DFT results

When BiAlTeO6 [P312] is calculated with r2SCAN shifted to the HSE06 gap + SOC, the refractive index at long wavelengths is 2.05, the electronic permittivity is 4.19, the refractive index at 589 nm is 2.13, the birefringence at long wavelengths is 0.025, the birefringence at 589 nm is 0.034 and the Abbe number is 17. When La2B8O15 [P2/c] is calculated with r2SCAN shifted to the HSE06 gap, the refractive index at long wavelengths is 1.76, the electronic permittivity is 3.11, the refractive index at 589 nm is 1.78, the birefringence at long wavelengths is 0.009, the birefringence at 589 nm is 0.009 and the Abbe number is 86.